Task: estimate the r2SCAN+rVV10 result for a free-standing (100) film of 3 cation layers cut from monoclinic (P21/c) ZrO2 (bare) (remark: not checked against measurements).
Answer: distance between cation planes 1 and 2, counting from the side with the higher vacuum potential 2.245 Å and distance between cation planes 2 and 3, counting from the side with the higher vacuum potential 2.700 Å

Q: What does r2SCAN+rVV10 give for a vacuum-separated Hf0.5Zr0.5O2 (010) slab containing 6 cation layers and constructed from the monoclinic structure (space group P21/c) (Hf and Zr in alternate planes, in-plane lattice relaxed, with areas as cut, bare) (remark: not checked against measurements)?
A: The distance between cation planes 1 and 2, counting from the side with the higher vacuum potential is 2.422 Å, the distance between cation planes 2 and 3, counting from the side with the higher vacuum potential is 2.676 Å, the distance between cation planes 3 and 4, counting from the side with the higher vacuum potential is 2.607 Å, the distance between cation planes 4 and 5, counting from the side with the higher vacuum potential is 2.672 Å and the distance between cation planes 5 and 6, counting from the side with the higher vacuum potential is 2.424 Å.

Q: What does r2SCAN+rVV10 give for an unsupported 2-cation-layer (001) slab cleaved from ferroelectric o-HfO2 (Pca21) (polar axis c, with 2 H2O taken up on each face per 26 Å² cell, faces named by its polarization as cut) (remark: not checked against measurements; the film left that phase as it relaxed, and what it became depends on the search)?
A: The separation of cation layers 1 and 2 (layer 1 at the face with positive polarization charge) is 2.718 Å.

Q: What does r2SCAN+rVV10 give for a free-standing rutile (P42/mnm) GeO2(001) slab with 9 cation layers (bare) (remark: not checked against measurements)?
A: The cation interlayer distance d_1,2, counted from the surface and averaged over the two sides of the slab is 1.068 Å, the cation interlayer distance d_2,3, counted from the surface and averaged over the two sides of the slab is 1.669 Å, the cation interlayer distance d_3,4, counted from the surface and averaged over the two sides of the slab is 1.342 Å and the cation interlayer distance d_4,5, counted from the surface and averaged over the two sides of the slab is 1.469 Å.

Q: What does r2SCAN+rVV10 give for a free-standing (110) film of 16 cation layers cut from zinc blende (F-43m) GaN (indexed on a 4.5 × 4.5 × 4.5 Å cell, bare) (remark: not checked against measurements)?
A: The cation interlayer distance d_1,2, counted from the surface and averaged over the two sides of the slab is 1.340 Å, the cation interlayer distance d_2,3, counted from the surface and averaged over the two sides of the slab is 1.653 Å, the cation interlayer distance d_3,4, counted from the surface and averaged over the two sides of the slab is 1.570 Å, the cation interlayer distance d_4,5, counted from the surface and averaged over the two sides of the slab is 1.597 Å, the cation interlayer distance d_5,6, counted from the surface and averaged over the two sides of the slab is 1.588 Å and the cation interlayer distance d_6,7, counted from the surface and averaged over the two sides of the slab is 1.590 Å.

Q: What does r2SCAN+rVV10 give for the 6-cation-layer unsupported (001) slab of anatase TiO2 (space group I41/amd) (2×2 cell, with 3 H2O taken up on each face per 57 Å² cell) (remark: not checked against measurements)?
A: The cation interlayer distance d_1,2, counted from the surface and averaged over the two sides of the slab is 2.385 Å, the cation interlayer distance d_2,3, counted from the surface and averaged over the two sides of the slab is 2.380 Å and the cation interlayer distance d_3,4, counted from the surface and averaged over the two sides of the slab is 2.385 Å.

Task: estimate the r2SCAN+rVV10 result for a free-standing rock-salt (Fm-3m) MgO(110) slab with 16 cation layers (bare) (remark: not checked against measurements).
Answer: cation interlayer distance d_1,2, counted from the surface and averaged over the two sides of the slab 1.283 Å, cation interlayer distance d_2,3, counted from the surface and averaged over the two sides of the slab 1.576 Å, cation interlayer distance d_3,4, counted from the surface and averaged over the two sides of the slab 1.446 Å, cation interlayer distance d_4,5, counted from the surface and averaged over the two sides of the slab 1.495 Å, cation interlayer distance d_5,6, counted from the surface and averaged over the two sides of the slab 1.474 Å and cation interlayer distance d_6,7, counted from the surface and averaged over the two sides of the slab 1.484 Å

Task: estimate the r2SCAN+rVV10 result for a free-standing (110) film of 10 cation layers cut from zinc blende (F-43m) AlN (indexed on a 4.4 × 4.4 × 4.4 Å cell, bare) (remark: not checked against measurements).
Answer: cation interlayer distance d_1,2, counted from the surface and averaged over the two sides of the slab 1.303 Å, cation interlayer distance d_2,3, counted from the surface and averaged over the two sides of the slab 1.603 Å, cation interlayer distance d_3,4, counted from the surface and averaged over the two sides of the slab 1.526 Å, cation interlayer distance d_4,5, counted from the surface and averaged over the two sides of the slab 1.548 Å and cation interlayer distance d_5,6, counted from the surface and averaged over the two sides of the slab 1.539 Å